[RPBE//rev-vdW-DF2] Zr(MeCp) adsorbed on Al-terminated D023-ZrAl3(110) (remark: the same calculation in rev-vdW-DF2 missed its lab check): formation energy referenced to solid Zr and gas-phase CH4 and H2 = 5.15 eV
[RPBE//rev-vdW-DF2] the reaction Ir(EtCp)(cod)* → Ir(EtCp)* + cod* on Ir(100), cod: 1,5-cyclooctadiene (remark: this method puts whole depositions too far uphill): ΔEr (each adsorbed species calculated separately) = -2.75 eV
[r²SCAN on r²SCAN+rVV10 geometries] freestanding HfO2 membrane with (100) faces and 6 cation layers, derived from the antipolar orthorhombic Pbca polymorph, reference cell for hkl: 10.0 × 5.2 × 5.0 Å, adsorbate loading per face: 1 H2O per 26 Å² (remark: the same calculation in r2SCAN+rVV10 missed its lab check; the bare film is only metastable): binding energy per adsorbed H2O relative to the pristine film (negative for favorable binding) = -1.989 eV
[HSE06] MgZnO2 (Pmc2_1), lead substituting for zinc, alloy with ordered site occupancies (remark: a further charge may be stable): max. stable charge state q = 2 e, q_min (lowest stable charge state) = 0.00 e